Simulation summary

When orthorhombic ordered Sn0.5Si0.25Ge0.25O2 (space group No. 71) is calculated with DFT (r2SCAN), the orientationally averaged effective hole mass (harmonic average) is 1.373 m₀, the highest Gamma-point phonon wavenumber of the calculated cell is 834.8 cm-1 and the alloy formation enthalpy from the Cmmm parent compounds SnGeO4 and SnSiO4 is 3.325 meV atom⁻¹.

When BaPbSr2Hf4O12 (space group P4/mmm) is calculated with DFT (r2SCAN) (remark: doubtful), the orientationally averaged effective hole mass (harmonic average) is 1.399 m₀.

We ran DFT (PBE) on rhombohedral ordered MgSn0.5Ge0.5O3 (space group No. 146) (remark: doubtful) and found that its orientationally averaged effective hole mass (harmonic average) is 1.978 m₀.

When Mg2ZnCl6 (space group C2/m) is calculated with PBE+D3 (remark: doubtful), the orientationally averaged effective hole mass (harmonic average) is 2.286 m₀.

When trigonal CdMgZn4Se6 (space group No. 156) is calculated with DFT (LDA), the orientationally averaged effective hole mass (harmonic average) is 0.334 m₀, the shear modulus (VRH average) is 22.73 GPa, the Young's modulus E in the Hill approximation is 60.97 GPa, the elastic stiffness coefficient c11 is 95.83 GPa, the elastic stiffness coefficient c12 is 49.29 GPa and the elastic stiffness coefficient c13 is 41.48 GPa.

We ran LDA+U on monoclinic ordered Zr0.5Ti0.5NCl (space group No. 10) and found that its orientationally averaged effective hole mass (harmonic average) is 0.907 m₀.

We ran PBE+D3 on Li2CdGeO4 (space group C2221) (remark: doubtful) and found that its orientationally averaged effective hole mass (harmonic average) is 2.829 m₀.

We ran DFT (PBE) on monoclinic Pb6S5Se (space group No. 12) and found that its orientationally averaged effective hole mass (harmonic average) is 0.139 m₀.